First-principles data

We ran DFT (r2SCAN) on F substituting for O in Al2CO (I-42d) (1 in 8) and found that its substitution energy E_sub is 2.82 eV.
When the (100) surface of BaAgCuSb2 (P4/nmm) (7.1 Å film) is calculated with DFT (r2SCAN), the specific surface energy is 0.63 J m-2.
We ran PBEsol+SOC on UFeAs2 (No. 129) (remark: doubtful) and found that its magnetization M is 0.02 μ_B/atom.
Measurements on Cu2CdSnS4 (stannite, I-42m) find a band gap of 1.29 eV (direct). When Cu2CdSnS4 (No. 5) is calculated with hybrid DFT (HSE06), the calculated electronic band gap is 1.26 eV.